Calculated properties

Compound & Space group & Method & Remark & Energy of formation [eV per atom] \\
\hline
Nb$_{6}$IrRh & Pm$\bar{3}$ & HSE06 & doubtful: it includes the strain energy of another functional's geometry & -0.5 \\
Sr$_{3}$Ca$_{3}$Co$_{2}$CuAl$_{3}$ & Cm & SevenNet-0 (machine-learned potential) & - & -0.1 \\
BaSr$_{2}$O$_{3}$ & P$\bar{3}$m1 & PBEsol & - & -2.7 \\
SrInAs & P3m1 & PET-OMat-S (machine-learned potential) & - & -0.7 \\
Mo$_{6}$BGe$_{2}$ & P$\bar{3}$1m & HSE06 & - & 0.3 \\
Rb2KTlBr4 & P2/m & LDA & - & -1.7 \\
InGa$_{2}$AlAs$_{4}$ & P$\bar{4}$2m & PET-MAD-S 1.6 (machine-learned potential) & - & -0.5 \\
Sc$_{2}$SeS & R$\bar{3}$m & PET-OMat-S (machine-learned potential) & - & -1.8 \\
Rh$_{2}$Zr$_{3}$Cd & Fmmm & TPSS & doubtful: it includes the strain energy of another functional's geometry & -0.2 \\
AgBiOTe & P4/nmm & r2SCAN & - & -0.6 \\
Mg$_{5}$ZnTeS$_{2}$Se$_{3}$ & P1 & PBEsol & - & -1.1 \\
AgZr2Sn & I4/mmm & PBEsol & - & -0.4 \\